{"compound": "PbLu2Te4", "space_group": "P2/m", "method": "r2SCAN+rVV10", "mean Bader charge (Pb) [e]": 0.87, "mean Bader charge (Lu) [e]": 1.80, "mean Bader charge (Te) [e]": -1.12}
{"compound": "Au-Mn-Al compound Au₂MnAl", "space_group": "P4/mmm, no. 123", "method": "r2SCAN", "mean Bader charge (Au) [e]": -1.32, "mean Bader charge (Mn) [e]": 0.96, "mean Bader charge (Al) [e]": 1.69}